crystal & space group & system & theory & result \\
\hline
Fe2BiTiO6 & R3 & +2% biaxial strain in the (0001) plane & GGA-PBEsol & magnetization M 0.00 μ_B/atom \\
Sc$_2$ZrGeO$_7$ & Cmc2$_1$, no. 36 & - & SevenNet-l3i5+D3(BJ) (machine-learned potential) & lowest Γ-point phonon frequency excluding acoustic modes (imaginary reported as negative) -86.23 cm^-1 \\